First-principles data

Q: What does B3LYP-D4/C-PCM with no outer waters give for the monocation [Ag(NH3)(H2O)3]⁺ in water solution (roughly tetrahedral, singlet)?
A: The bond length from Ag to ammonia is 2.203 Å, the shortest bond length from Ag to water is 2.470 Å and the longest bond length from Ag to water is 2.553 Å.